{"formula": "GaAl3As2Sb2", "sg": "P3m1", "case": "Hg substituting for Ga, 1 in 4", "xc": "SCAN", "remark": "doubtful: it includes the strain energy of another functional's geometry", "energy of substitution [eV]": 0.9}
{"formula": "super-Cmcm InSb", "case": "Sn replacing Sb (6-fold site), sublattice concentration 1/12", "xc": "PET-OMat-S (machine-learned potential)", "energy of substitution [eV]": 0.2}
{"formula": "TiS", "sg": "No. 187", "case": "W replacing Ti, sublattice concentration 1/18", "xc": "MACE-MPA-0 (machine-learned potential)", "energy of substitution [eV]": 2.4}
{"formula": "Al2GeSe", "sg": "I-42d", "case": "I substituting for Se, 1 in 10", "xc": "TPSS", "remark": "doubtful: it includes the strain energy of another functional's geometry", "energy of substitution [eV]": 2.3}
{"formula": "Ru5Nb2Ti3", "sg": "No. 2", "case": "Zr replacing Nb, sublattice concentration 1/6", "xc": "PET-OMAD-S (machine-learned potential)", "energy of substitution [eV]": -0.8}
{"formula": "full-Heusler GaCo2Fe", "case": "Cd replacing Fe, sublattice concentration 1/8", "xc": "DFT (PBEsol)", "energy of substitution [eV]": 1.6}
{"formula": "Zn3Pt2Sr", "sg": "No. 191", "case": "Zr replacing Sr, sublattice concentration 1/6", "xc": "PET-OMat-S (machine-learned potential)", "energy of substitution [eV]": 0.6}
{"formula": "PdCuAl2", "sg": "P4/mmm", "case": "Pt substituting for Cu, 1 in 8", "xc": "r2SCAN meta-GGA", "remark": "doubtful", "energy of substitution [eV]": -1.7}
{"formula": "Mo3W2Ta3", "sg": "No. 166", "case": "Nb replacing Ta, sublattice concentration 1/12", "xc": "r2SCAN meta-GGA", "energy of substitution [eV]": 0.1}
{"formula": "SnGe4Si7", "sg": "No. 8", "case": "In replacing Ge (site 3 of 4), sublattice concentration 1/12", "xc": "AM05", "remark": "doubtful: it includes the strain energy of another functional's geometry", "energy of substitution [eV]": 0.9}
{"formula": "Ga2In2As3Sb", "sg": "No. 42", "case": "Si replacing Sb, sublattice concentration 1/4", "xc": "DFT (PBEsol)", "energy of substitution [eV]": 0.9}
{"formula": "AlCuPtIr", "sg": "No. 216", "case": "Pd replacing Pt, sublattice concentration 1/8", "xc": "DFT (PBEsol)", "energy of substitution [eV]": 0.1}
{"formula": "Pd2LaSbP", "sg": "No. 67", "case": "Ag replacing Pd (5-fold site), sublattice concentration 1/12", "xc": "WC", "remark": "doubtful: it includes the strain energy of another functional's geometry", "energy of substitution [eV]": 1.6}
{"formula": "ZnLaSbS", "sg": "No. 166", "case": "Ca replacing La, sublattice concentration 1/8", "xc": "r2SCAN meta-GGA", "energy of substitution [eV]": 1.4}
{"formula": "Al3Zn3Ta2", "sg": "No. 47", "case": "Ag replacing Zn (next to 4 Al, 4 Ta and 4 Zn), sublattice concentration 1/12", "xc": "r2SCAN+D3(BJ)", "energy of substitution [eV]": 0.4}
{"formula": "half-Heusler PtTiGe", "case": "Au replacing Ti, sublattice concentration 1/8", "xc": "HSE06 hybrid DFT", "remark": "doubtful: it includes the strain energy of another functional's geometry", "energy of substitution [eV]": 4.8}